First-principles data

A neutral tin self-interstitial in Pb2CdSn3S6 (space group P-1, no. 2) (36-atom cell) was studied in DFT-r2SCAN, where its calculated highest occupied to lowest unoccupied eigenvalue gap equals 0.180 eV.